Crystal  Symmetry  Case  Method  Remark  Result
β-Si3N4  P63/m  N on Si's site, charge +1  DFT (r2SCAN)  such values missed their lab check; the frozen core may make Si's shifts 10 to 20% too large  initial-state Si 2p binding-energy shift from the perfect crystal (mean over 4 atoms 2.9 Å from the defect's centre) 0.73 eV; initial-state Si 2p binding-energy shift from the perfect crystal (mean over 4 atoms 3.0 Å from the defect's centre) 0.76 eV
diamond cubic elemental silicon  Fd-3m  H_i–C_i center, defect charge of -1  DFT (r2SCAN)  such values missed their lab check; one k-point can split like atoms by about 0.3 eV; the frozen core may make Si's shifts 10 to 20% too large  initial-state Si 2p binding-energy shift from the perfect crystal (one atom 3.9 Å from the defect's centre, the highest in value of 3 sorts there) -0.29 eV; initial-state Si 2p binding-energy shift from the perfect crystal (one atom 4.5 Å from the defect's centre) -0.42 eV; initial-state Si 2p binding-energy shift from the perfect crystal (one atom 5.2 Å from the defect's centre) -0.37 eV
alpha-quartz SiO2  P3221  F on O's site next to Hf on Si's site, charge -1  DFT (r2SCAN)  such values missed their lab check  initial-state Si 2p binding-energy shift from the perfect crystal (one atom 2.3 Å from the defect's centre) -2.17 eV; initial-state O 1s binding-energy shift from the perfect crystal (one atom 2.3 Å from the defect's centre) -1.48 eV; initial-state O 1s binding-energy shift from the perfect crystal (one atom 2.4 Å from the defect's centre) -1.52 eV; initial-state O 1s binding-energy shift from the perfect crystal (one atom 2.8 Å from the defect's centre) -1.80 eV; initial-state O 1s binding-energy shift from the perfect crystal (one atom 3.1 Å from the defect's centre) -1.24 eV; initial-state O 1s binding-energy shift from the perfect crystal (one atom 3.2 Å from the defect's centre) -0.93 eV
Si2N2O  Cmc21  O on N's site next to a vacancy of Si, charge +1  DFT (r2SCAN)  such values missed their lab check; the frozen core may make Si's shifts 10 to 20% too large  initial-state Si 2p binding-energy shift from the perfect crystal (one atom 3.4 Å from the defect's centre) 1.25 eV
4H-carborundum  -  v_C–Si_C center, 4H host, defect of charge +2 at the C site having 4 Si atoms 1.89 Å away  DFT (r2SCAN)  such values missed their lab check; the frozen core may make Si's shifts 10 to 20% too large  initial-state Si 2p binding-energy shift from the perfect crystal (one atom 3.2 Å from the defect's centre) 1.13 eV; initial-state Si 2p binding-energy shift from the perfect crystal (one atom 3.5 Å from the defect's centre) 0.11 eV
zinc-blende SiGe  -  O_i–O_i center, ordered alloy, q = 0  DFT (r2SCAN)  such values missed their lab check; one k-point can split like atoms by about 0.3 eV; the frozen core may make Si's shifts 10 to 20% too large  initial-state Si 2p binding-energy shift from the perfect crystal (one atom 1.0 Å from the defect's centre) -0.04 eV; initial-state Si 2p binding-energy shift from the perfect crystal (one atom 3.3 Å from the defect's centre) -0.02 eV; initial-state Si 2p binding-energy shift from the perfect crystal (one atom 3.4 Å from the defect's centre) -0.01 eV; initial-state Si 2p binding-energy shift from the perfect crystal (one atom 3.7 Å from the defect's centre) -0.17 eV; initial-state Si 2p binding-energy shift from the perfect crystal (one atom 4.0 Å from the defect's centre) -0.01 eV; initial-state Si 2p binding-energy shift from the perfect crystal (mean over 2 atoms 4.1 Å from the defect's centre, the lower in value of 2 sorts there) -0.08 eV